Computed values

When a defect pair of a chlorine-on-carbon substitution and a vanadium-on-silicon substitution in 4H-SiC (4H polytype, charge -1, spin 3/2, on the hexagonal site of C and the hexagonal site of Si, about Cs symmetry, nucleus: Cl with 2 Si at 2.19 to 2.20 Å and 1 V at 2.34 Å, part of the defect, 2.34 Å from the atom with the most spin) is calculated with r2SCAN on HSE06 geometries (remark: the isotropic part lacks core polarization; in a test radical the isotropic part was over 25% off the all-electron value), the isotropic hyperfine parameter A_iso of chlorine-35 is 6.53 MHz and the ³⁵Cl dipolar hyperfine constant T (A∥ = a_iso + 2T) is 0.88 MHz.